DFT results

We ran a search for surface states (r2SCAN) on orthorhombic silver(I) chromate (Ag2CrO4) (space group Pnma, #62) (remark: may differ on a face or cut of like energy) and found that its computed energy depth to which empty surface states extend into the bandgap is 0.13 eV, its computed extent of occupied surface states into the band gap is 0.24 eV and its computed part of the energy gap Eg taken up by surface states is 0.36 eV.